| formula | space group | case | theory | result |
|---|---|---|---|---|
| Hf2Pt2InSb | I-42d, no. 122 | - | HSE06 | computed minimum direct energy gap 1.181 eV; hole effective mass (harmonic mean over directions) 0.402 m0 |
| LaCoN3 | P-1, no. 2 | (100) surface plane, 8.1 Å slab | PBEsol | computed minimum direct energy gap 0.419 eV |